First-principles data

PBEsol on rescaled r2SCAN geometries gives Pd₂Al₃ intermetallic in P3̄m1 (remark: not checked against measurements) a bulk ballistic conductance per unit area along [0001] at room temperature of 0.460 ×10¹⁵ S/m².